Simulation summary

[r2SCAN meta-GGA] Hf4Fe3Zn (P4/mmm): shear modulus G = 69.1 GPa, Young's modulus (Y) = 178 GPa, Poisson ratio (ν) = 0.28, crystallographic density Dx = 12.2 g/cm^3, bulk modulus = 138 GPa, AU = 0.06
[r²SCAN+SOC] C13H10FNO (P2_1): spin-orbit-induced spin splitting in the valence band = 0.00 meV, magnitude of the conduction-band spin splitting = 0.00 meV
[r2SCAN meta-GGA] La2Pd3Ga5 (Ibam): bare plasma frequency ωpl = 2.77 eV, r.m.s. Fermi speed = 3.15 ×10⁵ m/s, ρλ = 22.7 ×10⁻¹⁶ Ω m², lowest free-carrier plasma energy = 2.36 eV, ωp,max = 3.34 eV, ρ × λ (best axis) = 15.7 ×10⁻¹⁶ Ω m²
[r²SCAN+rVV10] cesium thallium lead bromide CsTlPb2Br6 (R3): centroid of the occupied Pb 6s PDOS (E_VBM = 0) = -6.91 eV, n(Pb 6p) per atom summed over filled states = 1.4, n(Br 4p) per atom summed over filled states = 5.5, centroid of the occupied Br 4p PDOS (E_VBM = 0) = -2.09 eV
[HSE06 hybrid DFT] cerium mercury bromide CeHgBr6 (P-31m): theoretical smallest direct gap = 2.36 eV, theoretical band gap including spin-orbit coupling = 2.10 eV, theoretical SOC-corrected minimum direct gap = 2.11 eV
[r2SCAN meta-GGA] Ni-Ga compound Ni3Ga4 (Ia-3d): shear modulus G = 71.2 GPa, Young's modulus (Y) = 185 GPa, Poisson ratio (ν) = 0.30, crystallographic density Dx = 8.29 g/cm^3, bulk modulus = 155 GPa, AU = 0.08
[r2SCAN meta-GGA] Hf-Fe-Cu compound Hf4FeCu3 (Pmmm): shear modulus G = 45.8 GPa, Young's modulus (Y) = 124 GPa, Poisson ratio (ν) = 0.35, crystallographic density Dx = 12.1 g/cm^3, bulk modulus = 137 GPa, AU = 0.26
[r²SCAN+rVV10 shifted to the HSE06 gap] Mg2PoS (I-42d): theoretical absorption onset relative to the band gap = 0.15 eV, direct absorption onset at α = 10 μm⁻¹ = 3.63 eV, optical absorption coefficient for vertical transitions at a wavelength of 589 nm = 0.00 per μm, ideal solar cell efficiency for a 0.5 μm thick absorber with direct absorption only = 11.0 %
[r2SCAN meta-GGA] potassium sodium americium fluoride KNaAmF6 (P-1): energy separation to the next valence band of the same spin = 0.01 eV, absolute energy difference between the majority- and minority-spin VBMs = 1.47 eV
[r2SCAN meta-GGA] Ta5Nb2W (Pbam): atomic volume = 17.9 Å^3/atom
[r²SCAN+U] bismuth iron tin oxide BiFe2SnO6 (P1): n(Sn 5s) per atom summed over filled states = 0.7, centroid of the occupied Sn 5s PDOS (E_VBM = 0) = -7.63 eV, n(Sn 5p) per atom summed over filled states = 0.9, centroid of the occupied Sn 5p PDOS (E_VBM = 0) = -5.21 eV, n(O 2p) per atom summed over filled states = 5.1, centroid of the occupied O 2p PDOS (E_VBM = 0) = -3.89 eV
[r²SCAN+rVV10] NaGeAsSe3 (P2_1/m): E above hull = 96 meV/atom, cohesive energy Ec = 3.18 eV/atom, crystallographic density Dx = 4.68 g/cm^3
[r²SCAN+rVV10] sodium promethium terbium telluride Na3PmTb2Te6 (C2/m): a-axis hole effective mass = 0.39 m₀, b-axis hole effective mass = 0.39 m₀, hole effective mass perpendicular to the ab plane = 2.2 m₀
[r2SCAN meta-GGA] barium magnesium platinum germanide Ba2MgPt4Ge3 (P-4m2): unscreened plasma energy of the conduction electrons = 4.17 eV, minimum Drude plasma frequency over polarization directions = 3.58 eV, energy of the lowest plasmon mode = 12.47 eV, plasmonic FOM (−Re ε/Im ε) at 633 nm = 0.36, solar-weighted absorptance of an optically thick sample = 42 %, light transmittance τv of a 10 nm layer = 37 %
[r2SCAN meta-GGA] Cu-Au-Zn compound CuAu4Zn3 (I4/mmm): density of states at the Fermi level = 0.26 per eV per atom
[r2SCAN meta-GGA] La5Ge3N (I4/mcm): shear modulus G = 34.4 GPa, Young's modulus (Y) = 82.4 GPa, Poisson ratio (ν) = 0.20, crystallographic density Dx = 6.17 g/cm^3, bulk modulus = 45.0 GPa, AU = 0.38
[r2SCAN meta-GGA] Ca-Ag-Al compound Ca2Ag4Al5 (Immm): bare plasma frequency ωpl = 3.87 eV, r.m.s. Fermi speed = 5.97 ×10⁵ m/s, ρλ = 21.3 ×10⁻¹⁶ Ω m², lowest free-carrier plasma energy = 3.09 eV, ωp,max = 4.26 eV, ρ × λ (best axis) = 18.4 ×10⁻¹⁶ Ω m²
[r²SCAN+rVV10] LuOAt (P4/nmm): n(At 6p) per atom summed over filled states = 5.3, centroid of the occupied At 6p PDOS (E_VBM = 0) = -1.98 eV
[r2SCAN meta-GGA] Y-Rh-Ag compound YRhAg2 (P4/mmm): Re(ε) at 633 nm = -1.4, imaginary part of the relative permittivity at 633 nm = 27
[HSE06 hybrid DFT] In5S5Br (Pmn2_1): theoretical bandgap = 1.76 eV
[r²SCAN+SOC] copper cadmium vanadium oxide CuCdVO4 (Cmcm): spin-orbit-induced spin splitting in the valence band = 0.00 meV, valence-band linear Rashba/Dresselhaus spin-splitting coefficient = 0.00 eV Å, magnitude of the conduction-band spin splitting = 0.00 meV, conduction-band spin-splitting coefficient α = 0.00 eV Å
[r2SCAN meta-GGA] titanium vanadium manganese boride Ti2VMn5B2 (P4/mbm): formation energy from the elements = -0.36 eV/atom
[r2SCAN meta-GGA] Ca-La-Pt compound CaLa4Pt4 (I4/m): formation energy from the elements = -1.11 eV/atom
[r2SCAN meta-GGA] Nb-Mo-Ru compound Nb6Mo3Ru (P2_1/m): bare plasma frequency ωpl = 5.40 eV, r.m.s. Fermi speed = 5.62 ×10⁵ m/s, ρλ = 10.2 ×10⁻¹⁶ Ω m², lowest free-carrier plasma energy = 5.03 eV, ωp,max = 5.75 eV, ρ × λ (best axis) = 9.12 ×10⁻¹⁶ Ω m²
[r2SCAN meta-GGA] lanthanum nickel rhodium germanide La2NiRhGe4 (Amm2): formation energy from the elements = -0.87 eV/atom
[r²SCAN+U] GeWF6 (R-3): energy separation to the next valence band of the same spin = 0.03 eV
[r2SCAN meta-GGA] Th-Zn-In compound Th2Zn2In (Cmmm): n(Th 6d) per atom summed over filled states = 3.3, occupied Th 6d band centre relative to EF = -1.80 eV, n(Th 5f) per atom summed over filled states = 0.4, occupied Th 5f band centre relative to EF = -1.15 eV, n(Zn 3d) per atom summed over filled states = 9.9, occupied Zn 3d band centre relative to EF = -7.31 eV
[r2SCAN meta-GGA] La-Rh-Pd-Sn compound LaRhPdSn2 (P4/nmm): atomic volume = 22.2 Å^3/atom
[r²SCAN+rVV10] C4H6Ag2F6O7S2 (P-1): average Bader volume of Ag = 18.2 Å³, average Bader volume of H = 5.6 Å³, average Bader volume of C = 6.1 Å³, average Bader volume of O = 14.9 Å³, average Bader volume of S = 4.9 Å³, average Bader volume of F = 15.1 Å³
[r²SCAN+rVV10] rubidium silver iodide RbAgI4 (C2/m): E above hull = 76 meV/atom, cohesive energy Ec = 2.25 eV/atom, crystallographic density Dx = 4.57 g/cm^3, ΔHf (incl. SOC) = -0.606 eV/atom
[r2SCAN meta-GGA] BaCuPdF6 (C2): energy separation to the next valence band of the same spin = 0.34 eV, absolute energy difference between the majority- and minority-spin VBMs = 0.55 eV
[r2SCAN meta-GGA] Mg-Mo-Al compound Mg3Mo2Al18 (Fd-3m): CIE 1976 lightness = 85, CIELAB a* (+ red, − green) = 1, CIELAB b* = -1, C* = 1